DFT results

PET-OMat-S (machine-learned potential) predicts that ordered HfPtZn₀.₂₅Cd₀.₇₅ (space group P-1) has a shear modulus (VRH average) of 48.13 GPa, an E_Hill of 130.1 GPa, a highest zone-center phonon frequency of the computed cell of 201.9 cm⁻¹, an energy relative to the composition-weighted average of HfPtZn and HfPtCd in their Cmcm forms of 16.71 meV/atom, a Poisson's ratio from the Hill-averaged bulk and shear moduli of 0.352 and a polycrystalline longitudinal elastic wave velocity v_l of 3.866 km/s.